First-principles data

r2SCAN+rVV10 on r2SCAN geometries run on reconstructed amorphous Al2O3 with OH, plus 0.9 HCl per nm², recoil ejection of Cl from the surface, Cl atom 0.34 Å below the topmost atom, with 1 Cl-Al bond to the surface, recoil along the outward surface normal, 1.11 nm² cell, 0 K (remark: not checked against measurements; a learned potential made the glass) finished: frozen-atom removal energy (to take neutral Cl far away with every atom frozen) = 5.59 eV
r²SCAN run on initially bare Cu(111), then modified (added H: 18.2 per nm²), recoil ejection of Cu from the surface, kick along the outward normal to the Cu atom, which has 9 Cu-Cu and 3 Cu-H bonds to the surface and lies 0.85 Å below the highest atom, 0.66 nm² cell at 0 K (remark: this method missed its lab check on differences between elements' cohesive energies) finished: frozen-atom removal energy (to take neutral Cu far away with every atom frozen) = 5.32 eV
HSE06 on r2SCAN geometries run on Si(111):H (1 H per top Si) after H → I exchange at 7.8 sites/nm², recoil ejection of I from the surface, topmost I, bonded to 1 surface Si atom, initial velocity along the outward normal, 1.15 nm² supercell, T = 0 K (remark: the same calculation in r2SCAN missed its lab check on differences between elements' cohesive energies) finished: frozen-atom removal energy (to take neutral I far away with every atom frozen) = 2.35 eV
r²SCAN run on monolayer of MoS2, then modified (S replaced by 2 O: 11.5 per nm²), recoil ejection of MoO4 from the surface, kick along the outward normal to the entire MoO4 group with the ligands it shares with neighbours, 2 Mo–O and 3 O–Mo surface bonds, Mo 1.85 Å beneath the top atom, cell area 1.40 nm², 0 K (remark: not checked against measurements) finished: frozen-atom removal energy (to take neutral MoO4 far away with every atom frozen) = 16.03 eV